half-Heusler HfCoSb, (100) face, no spin / r²SCAN / surface energy γ: 2.14 J m-2